First-principles data

tetragonal SnSi2 in I4/mmm, -0.75% biaxial strain parallel to (110)
functional: DFT (PBEsol)
D(E) averaged from about 0.2 eV below to about 0.2 eV above EF: 0.455 states/eV per atom
mean Fermi speed: 12.70 10⁵ m/s
average in-plane stress (σxx + σyy)/2 (tensile > 0): -1.274 GPa

cubic VFe10Pd12C6 in F-43m
functional: DFT (PBE)
formation enthalpy: 0.23 eV/atom